MoS2Se2W, 2D slab / revPBE (remark: doubtful) / ionization energy 5.19 eV
MoSeTe, sheet, +1.5% biaxial strain in its plane / HSE06 hybrid DFT (remark: doubtful) / ionization energy 5.97 eV
ClPW, 2D slab, strained +1% along both in-plane axes / HSE06@PBE (remark: doubtful) / ionization energy 6.59 eV
Br6SnZn, 2D slab, strained +4% along both in-plane axes / r2SCAN meta-GGA / ionization energy 7.59 eV
MoS4W, 2D slab / DFT (PBE) / ionization energy 5.85 eV
IPPt, 2D slab, strained +1% along both in-plane axes / DFT (PBE) (remark: doubtful) / ionization energy 4.46 eV
germanous oxide, 2D slab / DFT-LDA / ionization energy 5.78 eV
HfS2Se2Ti, 2D slab / DFT (PBEsol) / ionization energy 5.59 eV
Ga2SSe, 2D slab, strained +4.5% along both in-plane axes / PBE+D3(BJ) (remark: doubtful) / ionization energy 5.69 eV
HfZrSe2Te2, sheet / r2SCAN meta-GGA / ionization energy 4.94 eV
Hf3SSe3Te2, 2D slab / DFT-LDA / ionization energy 5.12 eV
Bi2InSbTe6, sheet / DFT (PBE) (remark: doubtful) / ionization energy 5.15 eV
PbSb2Te4, 2D slab / HSE06@PBE / ionization energy 5.38 eV
Bi2GeTe4, 2D slab, strained +1% along both in-plane axes / r2SCAN meta-GGA / ionization energy 5.44 eV
MoTe2, sheet / DFT (PBE) / ionization energy 4.88 eV
BaCSSi, 2D slab / WC (remark: doubtful) / ionization energy 5.04 eV
GeS4Sn, 2D slab, keeping the GeSnSe4 lattice / PBE+D3(BJ) / ionization energy 7.07 eV
GeSb4SnTe8, 2D slab / DFT-LDA / ionization energy 4.86 eV
GeSbSe4Y, 2D slab / rev-vdW-DF2 / ionization energy 6.09 eV
SSeSn, 2D slab, uniaxially strained in-plane by +0.75%, normal to a shortest lattice vector / MS2 / ionization energy 6.36 eV
Hf2S6Zr, 2D slab / optB86b-vdW / ionization energy 6.46 eV
Br2FeGaO2, 2D slab, keeping the FeGaO2Cl2 lattice / DFT-LDA (remark: doubtful) / ionization energy 6.30 eV
O3Pb2Zn, 2D slab / DFT-LDA / ionization energy 4.25 eV
CdZnCl4, sheet / PBEsol+D3(BJ) / ionization energy 7.69 eV